DFT-r2SCAN gives a (1 0 5) slab of Mo2W2Ta (P4/nmm, #129) a vacuum work function of 4.66 eV.

DFT-r2SCAN gives a dilute Cu solute in AlB2-type ScB2 (P6/mmm) a solution energy of Cu of 1.05 eV, an enthalpy of solution of Cu at saturation of 1.05 eV, a relaxation volume of the Cu solute of -4.7 Å3 and a ΔH_sol(saturation) − ΔH_sol(elemental reference) of 0.00 eV.

r2SCAN+rVV10 gives a (0 0 1) slab of Bi4La2O8Te (P4/mmm, #123) a VBM depth below vacuum of 5.14 eV.

DFT-r2SCAN predicts that SnAl2MgN4 (P-42_1c, #114) has a net spin moment of 0.00 μB/atom.

DFT-HSE06 predicts that LiH2PO4 (C2, #5) has a calculated smallest valence-to-conduction band separation at the same k-point of 8.44 eV.

DFT-HSE06 predicts that Ba2TeO5 (Pnma, #62) has a calculated smallest valence-to-conduction band separation at the same k-point of 3.66 eV.

DFT-r2SCAN gives Mg2Sc (P-3m1, #164) a shear modulus G of 17 GPa and an elastic modulus (E) of 45 GPa.

DFT-r2SCAN predicts that Cr5Se8 (C2/m, #12) has a calculated E_gap of 0.00 eV.

DFT-r2SCAN predicts that GaCo5Mn6 (Cmmm, #65) has an E_form of -0.19 eV/atom.

r2SCANh gives WTi7Lu15LiO40 (P1, #1) a volume per atom of 13.9 A^3/atom.

DFT-r2SCAN gives Sc2Be15Si2 (R-3m) a volume per atom of 9.9 A^3/atom.

DFT-r2SCAN gives a neutral oxygen vacancy defect (Vac_O) in Ru2Cr2La3SrO12 (P1, #1) (O-rich) a formation energy E_f of 4.10 eV.

DFT-r2SCAN predicts that a (10-14) slab of CoNi3Te8 (R-3, #148) (remark: perhaps lowered by a distortion) has an E_surf of 0.38 J m⁻².

DFT-r2SCAN predicts that Ta2SrO6 (Imma, #74) has a net spin moment of 0.00 μB/atom.

r2SCAN+rVV10 gives Zr2Te7 (P-31m) an incompressibility of 26 GPa.

DFT-HSE06 gives BiLuO4 (Cmmm, #65) a calculated E_gap of 1.60 eV.